Computed values

Within r²SCAN, the VTiO$_4$(100) surface (I-4m2, #119) (5.6 Å thick film) is found to have a maximum site-projected spin moment of 0.791 μB.
Within SevenNet-0 (machine-learned potential), Y7InO12 (Pm) is found to have a V/N of 14.0 Å3/atom.
dicobalt silicate (Co$_2$SiO$_4$) (Fd-3m, #227) was studied in PBEsol, where its magnetic moment equals 0.86 Bohr magnetons per atom.
Within AM05, a neutral Ag-site vacancy (VAg) (site 1 of 4) in SnAg$_6$Sb (Pmm2, #25) (vs. pure elements, 32 atoms/cell) (remark: doubtful: it includes the strain energy of another functional's geometry) is found to have a formation enthalpy of 0.75 eV.